{"compound": "hydroxylated α-Al2O3(0001), with 15.3 bridging OH per nm²", "system": "C atom (in a molecule with no bond to the surface; bonded to 3 H and C; one of 2 alike) of intact adsorbed 3-hexyne, coverage 0.73 per nm²", "method": "r2SCAN ΔSCF on r2SCAN+rVV10 geometries", "core-level C 1s binding energy (from the vacuum level of the adsorbate-free surface, calibrated to one measured line) [eV]": 289.63}
{"compound": "low-cristobalite SiO2 (101) facet terminated by single silanols at 4.9/nm²", "system": "C atom (in C6H8Ir; bonded to 2 H and 2 C; one of 2 alike) of the adsorbed product of the step O-H* + Ir(MeCp)(chd) → O-Ir(chd)* + MeCpH (chd = 1,3-cyclohexadiene), θ = 0.61 nm⁻²", "method": "r2SCAN ΔSCF on r2SCAN+rVV10 geometries", "remark": "its lab check passed, but had no case like this; the product may have lower forms", "core-level C 1s binding energy (from the vacuum level of the adsorbate-free surface, calibrated to one measured line) [eV]": 290.35}